Calculated properties

[HSE06 hybrid DFT] Si dangling bond (backed by two N and one O) with added NH2 near the interface of Si4O5N2 on Si(001), a-Si₄O₅N₂ side of interface 1, d = 1.9 Å (remark: one site in one model; the site was built around H, so may be tight; a lower structure may be missing; not checked against measurements): E_bind (>0 = bound) relative to free NH₂•, charge 0 before and after = 4.59 eV, binding energy (positive if bound) relative to a free NH2 radical (Fermi level at the VBM of Si) = 3.46 eV, binding energy (positive if bound) relative to a free NH2 radical (Fermi level at mid-gap of Si) = 4.03 eV, binding energy (positive if bound) relative to a free NH2 radical (Fermi level at the CBM of Si) = 4.59 eV
[r2SCAN meta-GGA] Si dangling bond (backed by three C) with added NH2 near the interface of SiO2 on the polar faces of 4H-SiC, 0.8 Å deep in 4H-SiC, interface 1, Si-face (0001) 4H-SiC/SiO₂ (remark: one site in one model; the site was built around H, so may be tight; a lower structure may be missing; the passivant also bonds to other atoms; not checked against measurements): E_bind (>0 = bound) relative to free NH₂•, charge 0 before and after = 3.49 eV, binding energy (positive if bound) relative to a free NH2 radical (Fermi level at the VBM of 4H-SiC) = 2.23 eV, binding energy (positive if bound) relative to a free NH2 radical (Fermi level at mid-gap of 4H-SiC) = 3.49 eV, binding energy (positive if bound) relative to a free NH2 radical (Fermi level at the CBM of 4H-SiC) = 3.49 eV
[HSE06 hybrid DFT] a Si dangling bond (backed by two O and one Si) with added NH2 near the interface of SiO2 on Si(110), 1.4 Å into the amorphous SiO2 from interface 1 (remark: one site in one model; the site was built around H, so may be tight; a lower structure may be missing; not checked against measurements): E_bind (>0 = bound) relative to free NH₂•, charge 0 before and after = 4.34 eV, binding energy (positive if bound) relative to a free NH2 radical (Fermi level at the VBM of Si) = 3.72 eV, binding energy (positive if bound) relative to a free NH2 radical (Fermi level at mid-gap of Si) = 4.28 eV, binding energy (positive if bound) relative to a free NH2 radical (Fermi level at the CBM of Si) = 4.34 eV
[HSE06 hybrid DFT] Si dangling bond (backed by two Si and one O) with added NH2 near the interface of HfO2 on Si(001), depth 0.5 Å in the Si, upper (001) face against HfO₂, interface 1 (remark: one site in one model; the site was built around H, so may be tight; a lower structure may be missing; not checked against measurements): E_bind (>0 = bound) relative to free NH₂•, charge 0 before and after = 3.97 eV, binding energy (positive if bound) relative to a free NH2 radical (Fermi level at the VBM of Si) = 3.68 eV, binding energy (positive if bound) relative to a free NH2 radical (Fermi level at mid-gap of Si) = 3.97 eV, binding energy (positive if bound) relative to a free NH2 radical (Fermi level at the CBM of Si) = 3.87 eV